When WCu<sub>2</sub>Ni [Pmmm] (fixed WPt<sub>2</sub>Ni cell) is calculated with SOGGA, the D(E) averaged from about 0.2 eV below to about 0.2 eV above E<sub>F</sub> is 0.836 states/eV per atom and the mean Fermi velocity ⟨v<sub>F</sub>⟩ is 2.863 10⁵ m/s.